Q: What does PET-MAD-S 1.6 (machine-learned potential) give for Bi$_6$Nb$_5$Ta (Cm)?
A: The bulk modulus B is 123 GPa.

Q: What does PET-OMAD-S (machine-learned potential) give for Ga$_3$In$_2$Sb$_3$N$_8$ (Pm)?
A: The bulk modulus B is 100 GPa.